Computed values

cyclo[C(CH(CH$_3$)$_2$)CHCHC(CH$_3$)(O)CHCH]_ad + O_ad → cyclo[C(CH(CH$_3$)$_2$)CHCC(CH$_3$)(O)CHCH]_ad + OH_ad on the (10$\bar{1}$5) surface of Ru was studied in harmonic transition-state theory on r²SCAN+rVV10//rev-vdW-DF2 (remark: the same calculation in rev-vdW-DF2 missed its lab check on barriers; a much lower path may exist), where its 200 °C forward rate constant per site at unit coverages, log10(k/s⁻¹) equals -4.8, its 300 °C forward rate constant per site at unit coverages, log10(k/s⁻¹) equals -1.8, its 400 °C forward rate constant per site at unit coverages, log10(k/s⁻¹) equals 0.4 and its log₁₀(k_−1/s⁻¹), reverse step, per site with θ = 1 for each reacting adsorbate, T = 300 °C equals -0.3.